Calculated properties

Within LAK ΔSCF on r²SCAN geometries, an O atom (neighbours Ga at 1.85 Å (which has 5 O), Zn at 2.02 Å (4 O), In at 2.09 Å (4 O); 3.32 Å from the defect) at an O vacancy holding two H (charge 0; as two H on metals; the missing O was bonded to 2 In and 1 Ga; nearest metals In at 2.0 Å, Ga at 2.0 Å, In at 2.9 Å, Ga at 3.6 Å and Ga at 3.9 Å) in amorphous InGaZnO4 (remark: not checked against measurements; a learned potential made the glass; includes a lasting rearrangement of the glass) is found to have a core-level O 1s binding-energy shift (relative to its element's mean in the defect-free film) of -0.41 eV.

Within r²SCAN ΔSCF, an O atom (neighbours Ga at 1.84 Å (which has 4 O), Ga at 2.10 Å (5 O), In at 2.26 Å (5 O), In at 2.43 Å (6 O); 3.83 Å from the defect) at an O vacancy holding one H (charge +1; as H on metal; the missing O was bonded to 2 In and 1 Zn; nearest metals In at 1.9 Å, Zn at 2.3 Å, In at 2.6 Å, Ga at 2.9 Å and Ga at 3.3 Å) in amorphous In-Ga-Zn oxide (In:Ga:Zn = 3:2:1) (remark: not checked against measurements; a learned potential made the glass; includes a lasting rearrangement of the glass; without the cell's charged background, about 0.2 eV higher per unit of positive charge) is found to have a core-level O 1s binding-energy shift (relative to its element's mean in the defect-free film) of 0.30 eV.

Within PBEsol ΔSCF on r²SCAN+rVV10 geometries, an O atom (in OH; bonded to H, and to 2 W of the surface) of reacted MeSO3H (split into CH3O2S (on W) and OH (on W)) on adsorbate-free W(110) (coverage 0.88 × 10¹⁴ cm⁻²) (remark: not checked against measurements; other products may be lower) is found to have a core-level O 1s binding-energy shift (relative to O bonded to H and S in gaseous MeSO3H, after adding the adsorbate-free surface's work function) of -3.69 eV.

Within r²SCAN ΔSCF, the (Ge_Si–Na_i) defect complex in alpha-quartz silicon(IV) oxide (space group P3_221) (charge +1, atom: O with 1 Si at 1.64 Å, 1 Ge at 1.76 Å and 1 Na at 2.39 Å, 1.8 Å from the defect) (remark: such values missed their lab check) is found to have a core-level O 1s binding-energy shift (relative to the perfect crystal) of 1.00 eV, an initial-state part of the O 1s shift (relative to the perfect crystal) of 1.45 eV and a final-state (screening) part of the O 1s shift (relative to the perfect crystal) of -0.45 eV.